Simulation summary

Within Boltzmann equation in r²SCAN, hexagonal perovskite RbMgH3 (P63/mmc) (temperature: 300) is found to have a minimum over directions of the r2SCAN lattice thermal conductivity (LTC) at room temperature of 6.72 W/(m K), a ratio of the largest to the smallest principal lattice thermal conductivity at room temperature calculated with r2SCAN of 1, a mean fractional phonon linewidth ⟨Γ/ω⟩ at room temperature from r²SCAN of 2.7 % and a relative coherence contribution to the lattice thermal conductivity at room temperature (BTE, r2SCAN) of 4.00 %.

Within Boltzmann equation in r²SCAN, Hf7TiO16 (P-1) is found to have a minimum over directions of the r2SCAN lattice thermal conductivity (LTC) at room temperature of 4.90 W/(m K) and a mean phonon Γ/ω at room temperature (r2SCAN BTE) of 1.80 %.